compound, symmetry, case, functional, remark, "local Arrhenius slope −k_B ∂ln D/∂(1/T) at 300 °C for net-transport, non-tracer D of Si within the basal plane [eV]", "lg(D_⊥c/(cm²/s)) of Si, net-transport non-tracer diffusivity, T = 100 °C", "lg(D_⊥c/(cm²/s)) of Si, net-transport non-tracer diffusivity, T = 300 °C", "lg(D_⊥c/(cm²/s)) of Si, net-transport non-tracer diffusivity, T = 400 °C"
tetragonal MoSi2 (moly disilicide), I4/mmm, 0.2 at.% Mo-rich, RPBE + transition-state theory with r2SCAN vibrations, the same calculation in r2SCAN missed its lab check on diffusion in compounds; may not be converged with the cell's size; a lower path may exist, 1.31, -20.3, -14.2, -12.5